DFT results

PET-MAD-S 1.6 (machine-learned potential) run on ZrNiAl (space group P-62m), -4.5% biaxial strain in the (0001) plane finished: E_strained − E_unstrained = 4.972 meV/atom, average of the two in-plane principal stresses (tension taken as positive) = -1.355 GPa
DFT-PBE run on WMoS2Se2, sheet, +1.6% biaxial strain in its plane finished: E_strained − E_unstrained = 7.070 meV/atom, mean in-plane stress (σxx + σyy)/2 (negative in compression) = 2.265 N/m